{"formula": "Zr₃NbN₄", "sg": "Pm3̄m", "xc": "PET-OMAD-S (machine-learned potential)", "longitudinal sound velocity vl (polycrystalline) [km/s]": 7.448, "polycrystalline transverse sound velocity [km/s]": 4.078, "elastic-constant Debye temperature TD [K]": 600.6}